DFT results

r2SCAN+rVV10 predicts that gold tin telluride (AuSnTe) in P2_13, No. 198 has a shear modulus of 26.4 GPa, a Young's modulus of 70.9 GPa, a Poisson ratio of 0.34, a density of 9.50 g/cm³, a hydrostatic bulk modulus of 74.3 GPa and a universal anisotropy index of 0.10.